First-principles data

elementary step CH$_{3}$CH$_{2}$OH* → CH$_{3}$CH$_{2}$O* + H* on Ru(0001) precovered with 1.9 cyclopentadienyl groups per nm², A = 1.59 nm² by r²SCAN+rVV10//rev-vdW-DF2 (remark: not checked against measurements) -> reaction energy with each species adsorbed separately -0.74 eV